First-principles data

| formula | space group | system | functional | result |
|---|---|---|---|---|
| LiDy₄S₅ | I4/m, no. 87 | - | r2SCAN+rVV10 | enthalpy of formation -2.28 eV/atom |
| ScCu2 | I4/mmm | (103) surface | r2SCAN | work function Φ 3.87 eV |
| Sc4SnO | C2/c | - | r2SCAN | surface energy of the most stable facet and termination 1.15 J/m2; electron work function for the energetically most favorable surface orientation and termination 3.81 eV |
| calcite-type VBO3 | R-3c | - | HSE06 (on a learned potential's structures, which DFT didn't relax again where its forces were small, with any size correction from that potential's own relaxations, and in HSE06's lattice) | HSE06 diffusion barrier for interstitial copper along the most favourable path 0.639 eV |
| CdZr(AsO4)2 | I-4m2 | - | r2SCAN | calculated minimum direct band gap 4.26 eV |
| Ra3Lu4O9 | R-3 | - | DD-r2SCANH with spin-orbit coupling | calculated band-gap energy 5.61 eV |
| LiBa₇W₈O₃₂ | I4̄, no. 82 | (001) face | r2SCAN | surface energy γ 0.35 J/m2 |
| InGa₂AlO₆ | C2/c, no. 15 | - | G₀W₀@r2SCAN | one-shot GW band gap 4.61 eV |
| Sm₂RhGe₃ | Fmmm, no. 69 | - | r2SCAN | enthalpy of formation -0.93 eV/atom |
| chalcopyrite MgSiAs₂ | - | - | r2SCAN+rVV10 for the defects, against the other code's G0W0 band edges | Fermi-level limit for hole doping measured upward from the one-shot GW valence band top 0.52 eV; n-type pinning energy below the G0W0 conduction band minimum -0.13 eV |
| KGd(CO₃)₂ | Pmc2₁, no. 26 | - | r2SCAN | mean atomic volume 12.6 Å³/atom |
| Zn3BeSe4 | P-43m | V on Zn's site | the study of a defect (r2SCAN, against HSE06's band edges) | formation energy of the defect with the Fermi level at mid-gap, under growth conditions that favour it 1.21 eV |
| Mg₈Cd₁₅SnS₂₄ | P1, no. 1 | - | r2SCANh | enthalpy of formation -1.09 eV/atom |
| Hf₂In | I4/mcm, no. 140 | (211) face | r2SCAN+rVV10 | work function Φ 4.28 eV |
| Ag₈Cd₃AuGe₄Te₁₂Se₄ | Cm, no. 8 | - | r2SCAN+rVV10 | magnetic moment 0.00 μB/atom |
| BaV₆O₁₁ | Cmcm, no. 63 | - | r2SCAN+U | surface oxygen vacancy formation energy 3.79 eV |